First-principles data

hexagonal NbN(10-10)/cubic Na2Te(110) interface / r²SCAN+rVV10 with HSE06 band edges (remark: this method failed a lab check: a barrier's change between two metals on one substrate) / barrier height ΦBn 1.09 eV / barrier height ΦBp 1.63 eV
hexagonal Cd(0001) on cubic BAs(111)A, coincidence cell 3 / r²SCAN+rVV10 (remark: this method failed a lab check: work of separation) / work of interfacial separation 1.41 J m-2
orthorhombic YAlO3(001) on trigonal SiO2(10-10) / r²SCAN+rVV10 / shortest film–substrate distance 1.61 Å
BaSnO3/BaZrO3 on LaYO3(001) / a dielectric-dependent hybrid with spin–orbit coupling (remark: this method failed a lab check: barrier for electrons) / barrier height for electrons going from BaSnO3 to BaZrO3 2.72 eV